Simulation summary

With PBEsol, we obtain for cubic perovskite SrNbO3 [Pm-3m] an energy width W of the d bands nearest the Fermi level of 3.91 eV, a dominant hopping parameter t for the frontier d bands of 0.416 eV, a spread of the on-site energies of the frontier d orbitals of 0.00 eV, a partially screened Coulomb interaction U of the frontier d bands (cRPA) of 2.9 eV, an on-site exchange interaction J of the frontier d bands in the constrained random-phase approximation of 0.27 eV and a correlation strength U/W of the frontier d bands from constrained RPA of 0.75.